We ran r2SCAN on NiCo2Ga3 (P4/mmm) and found that its calculated band gap E<sub>g</sub> is 0.0 eV.

When Ni<sub>3</sub>SbI<sub>3</sub> (No. 6) (constrained to the Zn<sub>3</sub>SbI<sub>3</sub> lattice) is calculated with PBEsol, the DOS within ~0.2 eV of E<sub>F</sub> is 1.352 states/eV per atom, the spin polarization near the Fermi level is -14.95 % and the largest single-site spin moment (m<sub>max</sub>) is 0.483 μ_B.

When CaLiBi (No. 129) is calculated with HSE06, the calculated minimum direct band gap is 1.393 eV.

When Cd<sub>4</sub>S<sub>3</sub>Te (No. 6) is calculated with PET-OMat-S (machine-learned potential), the Voigt–Reuss–Hill shear modulus is 15.63 GPa, the modulus of elasticity (Hill average) is 42.18 GPa, the Poisson's ratio (Voigt–Reuss–Hill average) is 0.350, the polycrystalline longitudinal elastic wave velocity v<sub>l</sub> is 3.713 km/s, the transverse wave speed c<sub>T</sub> in a polycrystalline solid is 1.785 km/s and the Debye temperature from elastic constants is 195.6 K.

When oxygen (O) (No. 136) (4.5 GPa) is calculated with PBEsol+D3, the magnetic moment is 1.0 μ_B/atom.

When KAl6 (Pm-3m) is calculated with LDA, the calculated band gap E<sub>g</sub> is 0.0 eV.

We ran TM on Sc<sub>3</sub>Pd<sub>2</sub>GaSn<sub>3</sub> (No. 174) (constrained to the Sc<sub>3</sub>Pd<sub>2</sub>Al<sub>3</sub>Ga lattice) and found that its calculated band gap E<sub>g</sub> is 0.0 eV.

When γ-MnO2 (C2/m) is calculated with PBEsol+DMFT (remark: not the ground state), the largest lasting magnetic moment of any d shell in the paramagnetic regime is 2.913 μ_B and the maximum instantaneous local moment of a d shell is 3.119 μ_B.

When Ru<sub>5</sub>CoNi<sub>2</sub> (No. 139) (8 GPa) is calculated with PET-OMat-S (machine-learned potential), the atomic volume is 12 Å^3/atom.

When AuAgO<sub>2</sub> (No. 166) (constrained to the ScAgO<sub>2</sub> lattice) is calculated with PBEsol, the DOS within ~0.2 eV of E<sub>F</sub> is 0.787 states/eV per atom and the average Fermi velocity is 2.381 10⁵ m/s.

When HfSeHBr (No. 160) is calculated with vdW-DF2, the electron effective mass m* is 0.76 mₑ.

We ran revTPSS on Hf<sub>7</sub>AlN<sub>2</sub> (No. 225) and found that its DOS within ~0.2 eV of E<sub>F</sub> is 0.840 states/eV per atom.

We ran HSE06 on Ba<sub>4</sub>TiRuO<sub>8</sub> (No. 65) ([010] axis strained uniaxially by -0.5%) and found that its maximum first-shell bond length around barium is 2.852 Å.

When Li2GaMnSe4 (P2/m) (spins alternating (100) planes) is calculated with PBEsol, the atomic volume is 18 Å^3/atom.

We ran MACE-MPA-0 (machine-learned potential) on PtCoAl (No. 62) and found that its lowest q = 0 optical phonon frequency ν<sub>opt</sub> (minus sign if imaginary) is 51.76 cm-1.

We ran HSE06@PBE on an isolated sheet of antimony trisulfide (Sb<sub>2</sub>S<sub>3</sub>) (ε = +1.6% along the shortest lattice translation, zero transverse strain) and found that its EA is 4.0 eV.

We ran vdW-DF3-opt1 on InPb<sub>2</sub> (No. 139) and found that its DOS within ~0.2 eV of E<sub>F</sub> is 0.513 states/eV per atom.

We ran MS1 on InB3N4 (Cm) and found that its ΔE<sub>f</sub> is -0.7 eV/atom.

When TiTaFeCo (No. 216) ((001) biaxial strain, ε = -2%) is calculated with r2SCAN, the DOS within ~0.2 eV of E<sub>F</sub> is 0.609 states/eV per atom, the average Fermi velocity is 3.383 10⁵ m/s, the spin polarization near the Fermi level is 61.53 %, the largest single-site spin moment (m<sub>max</sub>) is 1.373 μ_B, the μ<sub>orb</sub> of the most magnetic element is 0.062 μ_B and the strain-induced change in total energy is 11.35 meV atom⁻¹.

We ran rev-vdW-DF2 on Cu<sub>2</sub>CrSe<sub>4</sub> (No. 121) (+2% strain along [001], no Poisson relaxation) (remark: doubtful: the gap is so narrow that the bands may be crossed or inverted) and found that its calculated minimum direct band gap is 0.316 eV.

When AgAlSe<sub>2</sub>O<sub>8</sub> (No. 12) (4 GPa) is calculated with HSE06, the electron effective mass m* is 0.45 mₑ.

We ran vdW-DF-C09 on Cu<sub>3</sub>In<sub>2</sub>Sb (No. 38) and found that its calculated band gap E<sub>g</sub> is 0.0 eV.

Experimentally, In2O3 (Ia-3) at ambient pressure has an optical gap of 3.7 eV. We ran HLE16 on In2O3 (C2/m) (at 4 GPa) and found that its calculated band gap E<sub>g</sub> is 1.7 eV.

When Cd<sub>5</sub>Hg<sub>3</sub>S<sub>8</sub> (No. 156) (P3m1 configuration, 12% heteroatomic pairs) is calculated with TPSS, the calculated band gap E<sub>g</sub> is 0.3 eV.